Simulation summary

methanol on clean Ir(111), intact molecule, surface coverage 0.98 nm^-2 by rev-vdW-DF2 -> shortest bond from adsorbate O to surface Ir 2.26 Å
gaseous Ni(dmamp)⁻, triplet, anion of: (1-dimethylamino-2-methyl-2-propoxo)nickel by ωB97X-D3(BJ) (remark: a ground state's spin is unsure) -> zero-point energy 5.429 eV
amorphous Ga-Zn oxide (Ga:Zn = 5:1), H atom (neighbours Ga at 1.57 Å (which has 3 O); nearest O at 2.26 and 2.42 Å) at an O vacancy holding one H (charge 0; as H on metal; the missing O was bonded to 2 Ga and 1 Zn; nearest metals Ga at 1.7 Å, Ga at 1.8 Å, Zn at 2.4 Å, Ga at 2.9 Å and Ga at 3.1 Å) by HSE06 on r²SCAN geometries (remark: a learned potential made the glass; this form is never the stable one in HSE06) -> net s spin on the atom (in its PAW sphere) 0.001 electrons
a-HfO₂ slab with 6.7 surface OH per nm², tetrakis(dimethylamido)hafnium adsorbed on a full inhibitor layer of pyrrole (bound by pyrrole + OH* → C4H4N* + H2O; 3.3 per nm²), less one molecule per cell,, 1.19 nm² supercell by r²SCAN+rVV10 (remark: not checked against measurements; one patch of a glass that a learned potential made) -> molecular adsorption energy (negative if bound) -1.20 eV
SiI₃N(CH₃)₂(ads) → N(CH₃)₂(ads) + SiI₃(ads) on NbSi₂(101̄2) with Si termination by RPBE//rev-vdW-DF2 (remark: not checked against measurements) -> reaction energy (each species adsorbed separately) -1.18 eV
formation of the SF₃⁺/O⁻ ion pair in electron collisions with free SOF₃ molecules by r²SCAN-D4//ωB97X-D3(BJ) (remark: not checked against measurements) -> thermochemical threshold energy at 0 K 11.24 eV
amorphous In-Ga-Zn oxide (In:Ga:Zn = 2:1:3), O atom (bonded to 1 In, 1 Ga and 1 Zn; 2.85 Å from the defect) at an O vacancy (charge +2; the missing O was bonded to 1 In, 1 Ga and 2 Zn; nearest metals Zn at 2.1 Å, Zn at 2.1 Å, In at 2.4 Å, Ga at 2.6 Å and In at 3.0 Å) by HSE06 on r²SCAN geometries (remark: such values missed their lab check; a learned potential made the glass) -> quadrupole coupling C_Q of ¹⁷O 6.50 MHz
scission of surface-bound Al(CH₃)₂ into surface-bound Al(CH₃) and CH₃ on Mo(110) by rev-vdW-DF2 (remark: this method missed its lab check; no saddle, as the path falls straight to the products; the top lies below the separated reactants or products) -> energy of the proposed path's top above the adsorbed reactant -0.04 eV
amorphous In-Ga-Zn oxide (In:Ga:Zn = 2:3:1), Ga atom (bonded to 5 O at 1.80 to 2.16 Å), defect-free, quenched sample 1 by LAK on r²SCAN geometries (remark: such values missed their lab check; a learned potential made the glass) -> quadrupole coupling C_Q of ⁷¹Ga -12.3 MHz
reaction Ru(cod)(CO)3* → Ru(cod)(CO)2* + CO* on Ru(0001), cod: 1,5-cyclooctadiene by RPBE//rev-vdW-DF2 (remark: this method puts whole depositions too far uphill; a ligand is bound by another atom than usual) -> reaction energy (each species adsorbed separately) -0.80 eV
TiSi₂ [Cmcm], Bᵢ defect by RPBE (remark: not checked against measurements) -> formation energy relative to that of B's most stable site (extreme Ti-rich limit, where a native defect costs no energy) 2.32 eV, formation energy relative to that of B's most stable site (extreme Si-rich limit, where a native defect costs no energy) 1.23 eV, formation energy relative to that of B's most stable site (chemical potentials midway between their two extremes) 1.78 eV
H-covered Si(001)-2×1, strained by +3.0% in its plane, reaction Si3H8(g) + H* → SiH3* + Si2H6(g) (exchange with a surface group; the molecule's Si atom gives one of its own H atoms to the leaving group, and takes the surface's) at a surface Si atom, 2.51 nm² cell by ωB97M-V//r²SCAN+rVV10 (remark: not checked against measurements) -> activation barrier (from the adsorbed state) 1.91 eV, transition-state energy (relative to the separated reactants) 1.27 eV, reverse barrier (from the adsorbed products) 1.89 eV, overall barrier (largest rise from any state to a later one, desorption included) 1.91 eV
elementary step CH₂C* → CHC* + H* at the Hf/N-terminated (100) surface of HfN by optB88-vdW//rev-vdW-DF2 (remark: the same calculation in rev-vdW-DF2 missed its lab check; the program warned about an electronic state) -> activation barrier from the adsorbed reactant 0.29 eV
isolated La⁰–Bi⁰ atom pair, lowest of the calculated electronic states by scalar-relativistic r²SCAN -> highest occupied orbital energy (0.4 Å apart) -2.87 eV, highest occupied orbital energy (0.45 Å apart) -2.78 eV, highest occupied orbital energy (0.5 Å apart) -2.81 eV, highest occupied orbital energy (0.6 Å apart) -3.82 eV, highest occupied orbital energy (0.7 Å apart) -4.00 eV, highest occupied orbital energy (0.8 Å apart) -3.94 eV
Br_Si defect in the topmost plane of the Si-terminated (111) surface of NiSi₂, off-site relaxation of Br by RPBE on rescaled rev-vdW-DF2 geometries (remark: the same calculation in rev-vdW-DF2 missed its lab check on pure metals; metastable, as the impurity lies lower away from the site) -> substitution energy (Br taken from gaseous HBr minus ½ H2, Si returned to solid Si) 0.29 eV, segregation energy (from the like site 4.6 Å deep, negative if this site is favored) -3.43 eV
gas-phase reaction Al(CH3CH(CH2)CH3)2(dmap) → Al(dmap) + CH3CH(CH3)CH2CH2CH(CH3)CH3, dmap: 1-dimethylamino-2-propoxide by RPBE//PBE0-D3(BJ) (remark: not checked against measurements) -> reaction enthalpy at 298 K 85.1 kJ/mol
reaction SiH₃F(a) → SiH₃(a) + F(a) on PtSi(011), Si termination, b < a < c axis convention by optB88-vdW//rev-vdW-DF2 (remark: not checked against measurements) -> reaction energy (each species adsorbed separately) -1.30 eV
gaseous TiF2(OH)2⁺, doublet, cation of: difluorodihydroxotitanium by ωB97X-D3(BJ) -> Ti-F distance (center to ligand) 1.718 Å, shortest Ti-O distance (center to ligand) 1.715 Å, longest Ti-O distance (center to ligand) 2.094 Å, F-Ti-F angle 114 degrees, smallest F-Ti-O angle 105 degrees, largest F-Ti-O angle 116 degrees
clean m-ZrO₂(1̄11), reaction Zr* + H(Me2amd)(g) → Zr(Me2amd)* + H* (on O) (Me2amd = N,N'-dimethylacetamidinate) at a top Zr atom (originally bonded to 6 O), 1.33 nm² surface cell by RPBE//r²SCAN+rVV10 (remark: not checked against measurements) -> reaction energy of the ligand's uptake -0.23 eV
isolated V⁰–Se⁰ atom pair, lowest-lying state found, measured from the free-atom dissociation limit by scalar-relativistic ωB97M-V (remark: not checked against measurements) -> interaction energy (2 Å apart) -3.054 eV
amorphous SiO₂ surface with OH at an areal density of 4.1 nm⁻², N atom (in C3H10N, which has no bond to the surface; bonded to 2 H and 2 C; donating 2 H bonds to O) of reacted HNEtMe (turned into C3H10N (with H from the slab, with no bond to the surface)), surface concentration Γ = 0.69 nm⁻² by HSE06 ΔSCF on r²SCAN+rVV10 geometries (remark: its lab check passed, but had no case like this; one small patch, and a learned potential made the glass; the surface is metastable, as it has a lower form; other products may be lower) -> core-level N 1s binding energy (from the vacuum level of the adsorbate-free surface, calibrated to one measured line) 406.89 eV
gaseous W(SiH2Br)Br4 by ωB97X-D3(BJ) -> dipole moment 2.25 D
LaZnGa [P63/mmc], r2SCAN structure by HSE06 + Boltzmann transport with a constant relaxation time (remark: the same calculation in r2SCAN missed its lab check on Hall coefficients for a constant mean free path; the mean Hall coefficient's sign depends on the scattering that is assumed) -> ordinary weak-field Hall coefficient at 295 K (negative if electron-like) (field along a) 2.29 ×10⁻¹⁰ m³/C, ordinary weak-field Hall coefficient at 295 K (negative if electron-like) (field along c) 9.99 ×10⁻¹⁰ m³/C, ordinary weak-field Hall coefficient at 295 K (negative if electron-like) (averaged over directions) 4.85 ×10⁻¹⁰ m³/C
4H-SiC, Ca_C defect, 4H polytype, hexagonal (h) C site, charge -1, 1 unpaired electron, Ca relaxed off the site, no free-carrier scattering, 1e20 defects/cm³, averaged over directions by r²SCAN + T-matrix and Boltzmann transport (remark: this method missed its lab check on dopants that give free carriers; leaves out scattering by the defect's spin or reorientation; rough, as an atom is too loosely held to be harmonic; its structure depends on the supercell's size) -> lattice thermal conductivity at 300 K (with only the defect's mass change) 298 W/(m K)
YPd₅Al₂ [I4/mmm], crystal structure from r2SCAN by r²SCAN + SOC + Boltzmann transport with a constant mean free path (remark: not checked against measurements) -> transverse orbital magnetoresistance Δρ/ρ (averaged over three axes, with field times mean free path at 100 T nm) 0.83 %, transverse orbital magnetoresistance Δρ/ρ (averaged over three axes, with field times mean free path at 1000 T nm) 30 %, longitudinal orbital magnetoresistance Δρ/ρ (averaged over three axes, with field times mean free path at 100 T nm) 0.30 %, longitudinal orbital magnetoresistance Δρ/ρ (averaged over three axes, with field times mean free path at 1000 T nm) 10 %
adsorbate-free α-Al₂O₃(0001), etch step *Al + *OH + HBr(g) → *Al-Br + H2O(g) (HBr turning OH into H2O; once the site has reacted with 1 HBr), 1.37 nm² surface cell by r²SCAN+rVV10 -> zero-point correction to the activation barrier (from the adsorbed state) -0.02 eV, zero-point correction to the transition-state energy (relative to the separated reactants) 0.02 eV, zero-point correction to the adsorption energy before reaction 0.04 eV, zero-point correction to the reaction energy (from the separated reactants to the separated products) 0.02 eV
wurtzite-type Ga₀.₆₇Sc₀.₃₃N(0001) capacitor with N-terminated TiN(111) electrodes at zero bias, rock-salt TiN strained to fit a film 8 cation layers thick, ordered alloy with the less common cation in zigzag chains, sharp interfaces, single domain, polarized away from the interface in question by r²SCAN+rVV10 (remark: not checked against measurements) -> areal density of contacts from the film's N to the electrode's Ti 3.5 per nm², shortest length of contacts from the film's N to the electrode's Ti 2.68 Å, mean length of contacts from the film's N to the electrode's Ti 2.68 Å, areal density of contacts from the film's Sc to the electrode's Ti 10.6 per nm², shortest length of contacts from the film's Sc to the electrode's Ti 3.35 Å, mean length of contacts from the film's Sc to the electrode's Ti 3.48 Å
AlN, Au hopping between interstitial positions, path: the lowest for long-range travel within one plane, charge +1 by DFT (PBEsol) (remark: not checked against measurements) -> migration barrier 1.17 eV, migration volume (positive if pressure raises the barrier) 2.1 Å³, slope of the migration barrier with tensile biaxial strain in the (001) plane -82 meV/%, slope of the migration barrier with tensile strain under uniaxial stress along [100] (minimum over orientations) -33 meV/%, slope of the migration barrier with tensile strain under uniaxial stress along [100] (maximum over orientations) -20 meV/%
Mg_Ni in NiAl(110) (Al/Ni-terminated, site depth 4.2 Å) by rev-vdW-DF2 -> height of Mg above the clean surface's top atoms -4.09 Å, displacement of Mg from the lattice site 0.07 Å, distance from Mg to the nearest Al 2.60 Å, distance from Mg to the nearest Ni 2.78 Å, Bader charge of Mg 1.46 e, largest displacement of a host atom 0.21 Å
GaN, vanadium substitutional on Ga by r²SCAN with HSE06 band edges (remark: a further charge may be stable; this method missed its lab check) -> highest stable charge 2 e, lowest stable charge 0.00 e
InAs [F4̄3m], Y on In's site at the antiphase boundary on (110), after shear displacement parallel to the boundary plane, starting from the ideal structure, defect charge q = 0 by HSE06 on r²SCAN geometries (remark: not checked against measurements; the reference site may not be converged) -> segregation energy (on the site nearest the fault plane, negative if bound) 0.818 eV, segregation energy (on the lowest site near the fault, negative if bound) -0.081 eV
antiparallel CdBr₂/InSe heterobilayer with AbbA BaC stacking (CdBr₂ on top), stacking listed bottom to top, anions in uppercase, layers strained to a common in-plane lattice constant by rev-vdW-DF2 (remark: not checked against measurements; sensitive to the choice of valence shells) -> interlayer spacing between the facing atomic planes 3.134 Å